DFT results

CoSi2 thermal ALD with alternating CoCl2 and SiH4 pulses, CoCl2 first, on Si-terminated CoSi2(111), doses: 10 Pa for 2 s then 100 Pa for 10 s, with 5 s purges
functional: a mean-field microkinetic model on RPBE//rev-vdW-DF2 (worse than guessing on published processes)
remark: this model missed its lab check; growth from the precursor alone may be false; some by-products' volatility is assumed; saturation is unsure, as dense layers rebuild the surface; self-limited growth, off the film's composition; the cycles swing, perhaps falsely, and their mean is taken
net growth per cycle (GPC) of Co at 100 °C: 2.2 atoms/nm²
net growth per cycle (GPC) of Si at 100 °C: 2.2 atoms/nm²

thermal ALD of CoSi on Co/Si-terminated CoSi(100) from Co(CO)3(NO), then SiH2Cl2, doses: 10 Pa for 2 s then 100 Pa for 10 s, with 5 s purges
functional: a mean-field microkinetic model on RPBE//rev-vdW-DF2 (worse than guessing on published processes)
remark: this model missed its lab check; growth from the precursor alone may be false; the model has no sink for the precursor's carbon, so any that stays limits growth; some by-products' volatility is assumed; saturation is unsure, as dense layers rebuild the surface; self-limited growth, off the film's composition
net growth per cycle (GPC) of Co at 300 °C: 2.1 atoms/nm²
net growth per cycle (GPC) of Si at 300 °C: 4.2 atoms/nm²
net growth per cycle (GPC) of Co at 400 °C: 2.1 atoms/nm²
net growth per cycle (GPC) of Si at 400 °C: 4.2 atoms/nm²